Ti(OMe)4 adsorbed on bare NiSi(010), in the setting Pnma, whose b is the shortest axis, intact molecule, surface coverage 0.89 nm^-2 by vdW-DF2 (remark: partly dissociated, with a bond stretched by over 18%; the thin slab distorts; the surface is metastable, as it has a lower form) => shortest Ti_ads–Ni_surf bond distance 2.39 Å
TiBr4 on unpassivated NiAl(110), intact molecule, surface coverage 1.08 nm^-2 by rev-vdW-DF2 => shortest Ti_ads–Ni_surf bond distance 2.28 Å